Calculated properties

CaIn2TiO6 (Ibca) by r²SCAN -> magnetic moment 0.00 μB/atom
CuNiF7 (Imma) by derived from the RPA on formation and cohesion (on r2SCAN's orbitals) -> formation energy per F atom by the RPA -1.65 eV
BiTiO3 (P4mm) by r2SCAN+U+rVV10 -> formation energy -2.26 eV/atom
Zr2Te3F2 (P-1), ISPIN = 1 by r2SCAN+rVV10 -> formation energy -2.08 eV/atom
Be(NO3)F (P212121) by HSE06 -> calculated least direct gap 5.76 eV
MgVSiO4 (Imma) by r2SCAN+U -> calculated band gap 2.48 eV
ZnIn2S4 (I-4) by r²SCAN -> formation energy -0.82 eV/atom
K2SiAs2 (Ibam) by r2SCAN+rVV10 -> density 2.94 g/cm³, energy above competing phases -87 meV/atom, cohesive energy 3.14 eV/atom
SnCF8 (Pc) by r²SCAN -> formation energy -2.29 eV/atom
Fe2SBr2 (Ibam) by r2SCAN+rVV10 -> magnetic moment 0.00 μB/atom
Cu2NiCl6(20-1) (C2/m) by r2SCAN+U -> surface energy 0.06 J/m2
Ni2Pd3 (P-3m1) by r²SCAN -> volume 13.5 Å³/atom
Hf2TiVAs2 (P-4m2) by r²SCAN -> formation energy -0.94 eV/atom
SrZnO (Cmcm) by r²SCAN -> formation energy -1.65 eV/atom
YCuTeS (P3m1) by r2SCAN+rVV10 -> formation energy -1.33 eV/atom
A15 Nb3Al(310) (Pm-3n) by r²SCAN -> surface energy 2.24 J/m2
CuIrO2 (P-1) by r²SCAN -> formation energy -0.65 eV/atom
NbMnBe2 (R-3m) by r²SCAN -> volume 11.9 Å³/atom
Ag2ZnSnS3 (Ima2) by r2SCAN+rVV10 -> calculated band gap 0.86 eV
CsRbZnSn (Ama2) by HSE06 -> calculated band gap 1.02 eV
Ca3LaGaSb4 (P21/c) by r²SCAN -> density 4.79 g/cm³, cohesive energy 3.67 eV/atom
ErY3Cu4Ge4 (P63mc) by r2SCAN+rVV10 -> density 7.29 g/cm³, energy above competing phases 3 meV/atom, states at Fermi level 0.16 per eV per atom
Cr2Nb3O10 (P42/mnm) by a test of r2SCAN+U's magnetic order (no splitting calculated) -> mean altermagnetic splitting in HSE06 0.000 eV
Y2Cr2S5 (Pna21) by r2SCAN+rVV10 -> largest atomic moment 3.34 μB, magnetisation 0.00 T, lead of parallel spins over the best other order -34 meV per magnetic atom
Ni2MoS5 (P-6m2) by r2SCAN+rVV10 -> volume 16.4 Å³/atom
FeMoO3 (P63/mmc) by r2SCAN+U -> formation energy -1.81 eV/atom
FePd6Au(112) (C2/m) by r²SCAN -> work function 5.04 eV
KNaTiF6 (P212121) by r²SCAN -> magnetic moment 0.00 μB/atom
MnFeCo2 (P4/mmm) by r²SCAN -> shear modulus 124 GPa, Young's modulus 310 GPa
Ti2CuSn (Cmcm) by r²SCAN -> volume 16.7 Å³/atom
NaBa2BrO6(331) (Fm-3m) by r²SCAN (remark: may be polar) -> surface energy 1.07 J/m2
Co2Ni6Cu2H5 (P-3m1) by r²SCAN -> bulk modulus 199 GPa